Computed values

Cu₂FeSnSe₄ (CFTSe) (space group I4̄2m), neutral C at an interstitial site, relative to the pure elements, supercell of 32 atoms by PBEsol -> defect formation energy 3.2 eV
W₄SeTe₇ (space group Cm), neutral Se-on-Te antisite (site 3 of 7), relative to the pure elements, supercell of 24 atoms by PBE (remark: doubtful: it includes the strain energy of another functional's geometry) -> defect formation energy -0.7 eV
SnSrP (space group P4/nmm), neutral Sr vacancy, relative to the pure elements, supercell of 24 atoms by r2SCAN -> defect formation energy 4.6 eV
Ca6MnN5 (space group P63/mcm), neutral Ca interstitial, 24-atom cell, from the pure elements by PBE (remark: doubtful: it includes the strain energy of another functional's geometry) -> defect formation energy 3.1 eV
hcp osmium, neutral H at an interstitial site, in-plane strain: +1.5% biaxial, plane: (0001), cell size: 36 atoms, μi = μi(pure element) by PET-OMat-S (machine-learned potential) -> defect formation energy 0.7 eV
In4As3P (space group P-43m), neutral P vacancy, 32-atom cell, from the pure elements by WC (remark: doubtful: it includes the strain energy of another functional's geometry) -> defect formation energy 2.5 eV
A15 trivanadium silicide, neutral Si-on-vanadium antisite, 32-atom simulation cell, Si-rich chemical potentials by r2SCAN -> defect formation energy -0.8 eV
NbTa₃S₈ (space group Pmm2), neutral N at an interstitial site, relative to the pure elements, supercell of 24 atoms by MACE-MPA-0 (machine-learned potential) (remark: doubtful: it includes the strain energy of another functional's geometry) -> defect formation energy 2.0 eV